Calculated properties

| Formula | Symmetry | Functional | Result |
|---|---|---|---|
| HgCu₂GeSe₂S₂ | C2 | r²SCAN | stiffness matrix element C11 103 GPa; stiffness matrix element C12 58.8 GPa; stiffness matrix element C13 44.9 GPa; stiffness matrix element C22 92.6 GPa; stiffness matrix element C23 59.1 GPa; stiffness matrix element C33 103 GPa |
| Ag₂PdBa₄ | C2/m | r²SCAN | stiffness matrix element C46 1.5 GPa |